Computed values

## Hf at the Σ7 (21-30)[0001] symmetric tilt grain boundary in hcp Ru, substituting on the most compressed Ru site, one solute atom per 0.61 nm²
r2SCAN meta-GGA results
remark: this method missed its lab check
E_seg relative to a substitutional site in bulk Ru (negative if bound): -0.27 eV